According to DFT-HSE06, RhNiMgIn (Pmmm) has a calculated band gap of 0.00 eV.